First-principles data

Zn₃BeS₄ (P4̄3m, No. 215) by r2SCAN => density 3.81 g/cm3, ΔE vs. competing phases 20 meV/atom, E_coh 3.53 eV/atom
LaBiTe (P4/nmm, No. 129) by r2SCAN+rVV10 => density 8.09 g/cm3, ΔE vs. competing phases -89 meV/atom, E_coh 4.53 eV/atom, electronic density of states at the Fermi level N(E_F) 0.14 per eV per atom
Y3N2F2 (R-3m) by r2SCAN+D4 => density 5.61 g/cm3, ΔE vs. competing phases 16 meV/atom, electronic density of states at the Fermi level N(E_F) 0.14 per eV per atom
GaTiS₂ (P6₃/mmc, No. 194) by r2SCAN => density 3.75 g/cm3, E_coh 4.40 eV/atom, electronic density of states at the Fermi level N(E_F) 0.503 per eV per atom
Pb2Pt3O8 (R-3m) by r2SCAN => density 9.73 g/cm3, ΔE vs. competing phases 50 meV/atom, E_coh 4.32 eV/atom
Ti₂VO₄ (Fdd2, No. 43) by r2SCAN+U => density 4.71 g/cm3, ΔE vs. competing phases 49 meV/atom
PbNb2O6 (P-31m) by r2SCAN => density 6.22 g/cm3, E_coh 6.19 eV/atom; vs lab value: PbNb2O6 (phase not stated): density = 6.6 g/cm³ (298 K)
Mo4Al3Ge5 (Pm) by r2SCAN => density 7.26 g/cm3, ΔE vs. competing phases 144 meV/atom, E_coh 4.48 eV/atom, electronic density of states at the Fermi level N(E_F) 0.69 per eV per atom
Pt₂MoO₄ (C2/c, No. 15) by r2SCAN => density 10.53 g/cm3, ΔE vs. competing phases 19 meV/atom, E_coh 5.36 eV/atom, electronic density of states at the Fermi level N(E_F) 0.14 per eV per atom
Hf₄SeS₃ (P6̄m2, No. 187) by r2SCAN => density 10.44 g/cm3, ΔE vs. competing phases 11 meV/atom, E_coh 6.19 eV/atom, electronic density of states at the Fermi level N(E_F) 0.06 per eV per atom
Mn4Co8ZnGaSn2 (P4/mmm) by r2SCAN => density 8.90 g/cm3, ΔE vs. competing phases 55 meV/atom, E_coh 3.95 eV/atom, electronic density of states at the Fermi level N(E_F) 0.69 per eV per atom
MgZn₃N₂I₂ (Pbca, No. 61) by r2SCAN+rVV10 => density 5.14 g/cm3, ΔE vs. competing phases 21 meV/atom, E_coh 2.93 eV/atom
Y₂GaSbO₇ (Imma, No. 74) by r2SCAN => density 6.04 g/cm3, ΔE vs. competing phases 2 meV/atom, E_coh 5.87 eV/atom
Y4BiO4Te (P4/mmm) by r2SCAN => density 6.37 g/cm3, ΔE vs. competing phases 1 meV/atom, E_coh 6.33 eV/atom, electronic density of states at the Fermi level N(E_F) 0.06 per eV per atom
Ge₂SeS (Pmn2₁, No. 31) by r2SCAN+rVV10 => density 4.75 g/cm3, ΔE vs. competing phases 31 meV/atom, E_coh 3.72 eV/atom
Li₅Be₂Si₂ (P3̄m1, No. 164) by r2SCAN => density 1.63 g/cm3, ΔE vs. competing phases 42 meV/atom, E_coh 2.94 eV/atom, electronic density of states at the Fermi level N(E_F) 0.09 per eV per atom
Li₆BiTe₂ (P3̄m1, No. 164) by r2SCAN+D4 => density 4.03 g/cm3, ΔE vs. competing phases 73 meV/atom, electronic density of states at the Fermi level N(E_F) 0.19 per eV per atom
K₂AuAl₃Te₆ (C2/c, No. 15) by r2SCAN => density 4.56 g/cm3, ΔE vs. competing phases 6 meV/atom, E_coh 3.23 eV/atom
Rb₂Pd (Fm3̄m, No. 225) by r2SCAN => density 3.47 g/cm3, ΔE vs. competing phases 123 meV/atom, E_coh 1.75 eV/atom
LaSnF (P4/nmm, No. 129) by r2SCAN => density 6.08 g/cm3, ΔE vs. competing phases 290 meV/atom, E_coh 4.85 eV/atom, electronic density of states at the Fermi level N(E_F) 0.60 per eV per atom
BaMg(TeO₃)₂ (Pnma, No. 62) by r2SCAN => density 4.73 g/cm3, E_coh 4.51 eV/atom
GeF₃ (Pm3̄m, No. 221) by r2SCAN => density 3.49 g/cm3, ΔE vs. competing phases 224 meV/atom, E_coh 3.80 eV/atom, electronic density of states at the Fermi level N(E_F) 0.14 per eV per atom
HgPt₂O₆ (Pnnm, No. 58) by r2SCAN => density 11.01 g/cm3, E_coh 3.49 eV/atom, electronic density of states at the Fermi level N(E_F) 0.593 per eV per atom
RbBaAsSe₄ (Pnma, No. 62) by r2SCAN+rVV10 => density 4.46 g/cm3, ΔE vs. competing phases 1 meV/atom, E_coh 3.56 eV/atom